Computed values

## freestanding Hf0.5Zr0.5O2 membrane with (101) faces and 6 cation layers, derived from the tetragonal P42/nmc polymorph, clean (1×2) surface unit cell, Hf planes alternating with Zr planes, indexed to a 3.6 × 3.6 × 5.2 Å bulk cell
one-shot HSE06 on r2SCAN+rVV10 orbitals and geometries results
remark: not checked against measurements; the k-mesh can miss a band edge
ionisation potential referenced to the higher of the two faces' vacuum levels: 8.03 eV
IE (lower-E_vac face): 7.99 eV
electron affinity of the surface with the higher vacuum level: 2.21 eV
E_EA on the low-vacuum-level side of the slab: 2.18 eV
computed energy band gap (counting any surface states): 5.82 eV

## freestanding ZrO2 membrane with (-101) faces and 8 cation layers, derived from the monoclinic P21/c polymorph, biaxially strained by +3%, no adsorbates
HSE06 on r2SCAN+rVV10 geometries results
remark: this method missed its lab check; the k-mesh can miss a band edge
ionisation energy I from bulk E_v (mean of top and bottom faces): 7.17 eV

## substrate-free film of 5 cation planes cleaved parallel to (111) from a rhombohedral HfO2 crystal (R3), bare slab, face polarity assigned from the unrelaxed cut, indices in the 5.1 × 5.1 × 5.1 Å basis
r2SCAN+rVV10 results
remark: not checked against measurements; the film left that phase as it relaxed, and what it became depends on the search; the k-mesh can miss a band edge
ionization potential E_vac − E_VBM at the positively polarized surface: 5.02 eV
IP (P⁻ surface): 7.29 eV
depth of the conduction band minimum below the vacuum level of the positive polar face: 2.14 eV
P− surface electron affinity: 4.40 eV
computed energy band gap (counting any surface states): 2.89 eV